First-principles data

Compound  System  Method  Remark  Thermochemical threshold energy at 0 K [eV]
dissociative electron capture by gaseous TaCl4(O2CH) to give TaCl3(O2CH) + Cl⁻  -  PBE0-D3(BJ)//ωB97X-D3(BJ)  not checked against measurements  0.30
gas-phase ion-pair formation e⁻ + AlH(OtBu) → AlH⁻ + OtBu⁺ (rearranged) + e⁻  -  r2SCAN-D4//ωB97X-D3(BJ)  not checked against measurements  9.17
dissociative electron attachment to gas-phase CoS producing Co⁻ and S  -  PBE0-D3(BJ)//ωB97X-D3(BJ)  not checked against measurements  2.72
appearance of F⁺ from gaseous OsO3F under electron impact (co-products: OsO3 + 2 e⁻)  -  CCSD(T)//ωB97X-D3(BJ)  not checked against measurements; some of this molecule's thresholds have a large triples correction  19.86
gas-phase ion-pair formation e⁻ + Bi(OtBu) → Bi⁻ + OtBu⁺ (rearranged) + e⁻  -  CCSD(T)//ωB97X-D3(BJ)  not checked against measurements  7.16
the gas-phase dissociative electron attachment e⁻ + NbO(OMe)3 → Nb(OMe)3 + O⁻  -  PBE0-D3(BJ)//ωB97X-D3(BJ)  not checked against measurements  6.28
gas-phase dissociative ionization e⁻ + MoCpCl → MoCl⁺ + Cp + 2 e⁻  -  PBE0-D3(BJ)//ωB97X-D3(BJ)  not checked against measurements  11.87
electron-impact cracking of ZrF3Cl gas to ZrF2Cl⁺ + F + 2e⁻  -  PBE0-D3(BJ)//ωB97X-D3(BJ)  not checked against measurements  14.40
gas-phase reaction e + SiF(OSiH3) → SiF + SiH3O⁺ + 2e with rearrangement of the cation  -  r2SCAN-D4//ωB97X-D3(BJ)  not checked against measurements  11.84
F-loss channel forming WCl2⁻ in DEA to gaseous WFCl2  -  ωB97M-V//ωB97X-D3(BJ)  not checked against measurements; a ground state's spin is unsure  3.61
gas-phase dipolar dissociation e⁻ + MoF5(SH) → MoF5⁻ + SH⁺ + e⁻  -  B2GP-PLYP-D3(BJ)//ωB97X-D3(BJ)  not checked against measurements  8.51
dissociative electron capture by gaseous SeOBr to give SeBr + O⁻  -  CCSD(T)//ωB97X-D3(BJ)  not checked against measurements  2.43
H-loss channel forming CHF2CHCF3⁻ in DEA to gaseous CF3CH2CHF2  parent molecule: 1,1,1,3,3-pentafluoropropane  PBE0-D3(BJ)//ωB97X-D3(BJ)  not checked against measurements  2.00
H-loss channel forming AsBr⁻ in DEA to gaseous AsHBr  -  r2SCAN-D4//ωB97X-D3(BJ)  not checked against measurements  1.42
gas-phase dissociative ionization e⁻ + BH(OEt) → BH + OEt⁺ (rearranged) + 2 e⁻  -  r2SCAN-D4//ωB97X-D3(BJ)  not checked against measurements  11.81
the gas-phase dissociative ionization e⁻ + InMe2(SiCl3) → InMe2⁺ + SiCl3 + 2 e⁻  -  B2GP-PLYP-D3(BJ)//ωB97X-D3(BJ)  not checked against measurements  8.63
the gas-phase dissociative ionization e⁻ + PtBr(CO) → Pt(CO)⁺ + Br + 2 e⁻  -  CCSD(T)//ωB97X-D3(BJ)  not checked against measurements  11.78
the gas-phase dissociative ionization e⁻ + Sn(SiH3)3 → Sn(SiH3)2⁺ (rearranged) + SiH3 + 2 e⁻  -  PBE0-D3(BJ)//ωB97X-D3(BJ)  not checked against measurements  9.31
the gas-phase ion-pair formation e⁻ + WFCl4 → WCl4⁺ + F⁻ + e⁻  -  B2GP-PLYP-D3(BJ)//ωB97X-D3(BJ)  not checked against measurements  8.97
dissociative electron capture by gaseous NbOCl2 to give NbCl2 + O⁻  -  ωB97M-V//ωB97X-D3(BJ)  not checked against measurements  5.75
gas-phase dissociative ionization e⁻ + InBr3(NHMe2) → InBr3 + HNMe2⁺ + 2 e⁻  -  PBE0-D3(BJ)//ωB97X-D3(BJ)  not checked against measurements  9.44
electron-impact fragmentation of CHF2OCH3 gas into the cation CH3OCHF⁺ and the atomic anion F⁻  parent molecule: difluoromethyl methyl ether  B2GP-PLYP-D3(BJ)//ωB97X-D3(BJ)  not checked against measurements  8.67
electron-impact fragmentation of CrO2F gas into the cation CrOF⁺ and the atomic anion O⁻  -  B2GP-PLYP-D3(BJ)//ωB97X-D3(BJ)  not checked against measurements; spin-contaminated  11.80
dissociative electron capture by gaseous RuO(OH) to give Ru(OH) + O⁻  -  B2GP-PLYP-D3(BJ)//ωB97X-D3(BJ)  not checked against measurements; a ground state's spin is unsure  4.16